Computed values

Fe₂RuPd₂Ni₃ [Pmm2, No. 25] (under biaxial strain of +1.5% in the (010) plane) was studied in GGA-PBE, where its D(E) averaged from about 0.2 eV below to about 0.2 eV above EF equals 1.079 states/eV per atom, its spin polarization P close to the Fermi level equals -16.30 %, its highest spin moment of any atom equals 3.074 μB, its strain energy equals 4.046 meV atom⁻¹ and its average of the two in-plane principal stresses (tension taken as positive) equals 3.489 GPa.

Within GGA-PBEsol, KSbO₂S [P4mm, No. 99] (strained +2.25% in shear between [001] and [110]) (remark: doubtful) is found to have a D(E) averaged from about 0.2 eV below to about 0.2 eV above EF of 0.303 states/eV per atom.

Within DFT-LDA, ThCr2Si2-type barium iron arsenide (under biaxial strain of +1.2% in the (001) plane) is found to have a D(E) averaged from about 0.2 eV below to about 0.2 eV above EF of 0.604 states/eV per atom.

Fe₂Co₃Ni₃ [P4mm, No. 99] was studied in GGA-PBEsol, where its D(E) averaged from about 0.2 eV below to about 0.2 eV above EF equals 0.812 states/eV per atom, its spin polarization P close to the Fermi level equals -52.71 % and its highest spin moment of any atom equals 2.689 μB.

Within r²SCAN, CrW₂CN₂ [Amm2, No. 38] is found to have a D(E) averaged from about 0.2 eV below to about 0.2 eV above EF of 0.474 states/eV per atom.

Within GGA-PBE, PtNi3Si4 [Pm] is found to have a D(E) averaged from about 0.2 eV below to about 0.2 eV above EF of 0.286 states/eV per atom.

Within DFT-LDA, TiS2 [P-3m1] (+2.4% uniaxial strain along [1-100], other dimensions held) (remark: doubtful) is found to have a D(E) averaged from about 0.2 eV below to about 0.2 eV above EF of 0.196 states/eV per atom.

ErCuSn [F4̄3m, No. 216] was studied in GGA-PBEsol, where its D(E) averaged from about 0.2 eV below to about 0.2 eV above EF equals 2.652 states/eV per atom, its mean Fermi speed equals 0.703 10⁵ m/s, its spin polarization P close to the Fermi level equals -90.48 % and its highest spin moment of any atom equals 2.591 μB.

Within DFT-LDA, ReSSe [P6̄m2, No. 187] is found to have a D(E) averaged from about 0.2 eV below to about 0.2 eV above EF of 0.775 states/eV per atom.

Within optB88-vdW, zirconium(III) nitride [P6₃/mmc, No. 194] is found to have a D(E) averaged from about 0.2 eV below to about 0.2 eV above EF of 0.265 states/eV per atom.

Within GGA-PBE, beta-SrSi2 [I41/amd] (+3% biaxial strain in the (110) plane) is found to have a D(E) averaged from about 0.2 eV below to about 0.2 eV above EF of 0.332 states/eV per atom, a strain energy of 16.03 meV atom⁻¹ and an average of the two in-plane principal stresses (tension taken as positive) of 3.554 GPa.

Within WC, ZrHfCN [R3m, No. 160] is found to have a D(E) averaged from about 0.2 eV below to about 0.2 eV above EF of 0.243 states/eV per atom and a mean Fermi speed of 8.361 10⁵ m/s.

Cu3AsSe4 [I-42m] (+0.75% uniaxial strain along [001]) was studied in GGA-PBEsol, where its D(E) averaged from about 0.2 eV below to about 0.2 eV above EF equals 0.330 states/eV per atom, its strain energy equals 0.153 meV atom⁻¹ and its uniaxial stress (tension positive) equals 0.315 GPa.

rock-salt zinc telluride [Fm3̄m, No. 225] was studied in GGA-PBE, where its D(E) averaged from about 0.2 eV below to about 0.2 eV above EF equals 0.510 states/eV per atom and its mean Fermi speed equals 6.182 10⁵ m/s.

Within r²SCAN, Cd₃BiNAs₂ [P6̄m2, No. 187] (1.5 GPa) is found to have a D(E) averaged from about 0.2 eV below to about 0.2 eV above EF of 0.159 states/eV per atom.

Within GGA-PBE, Zr₂CN [P4/mmm, No. 123] (under biaxial strain of -1.2% in the (001) plane) is found to have a D(E) averaged from about 0.2 eV below to about 0.2 eV above EF of 0.253 states/eV per atom, a mean Fermi speed of 7.973 10⁵ m/s, a strain energy of 6.702 meV atom⁻¹ and an average of the two in-plane principal stresses (tension taken as positive) of -7.176 GPa.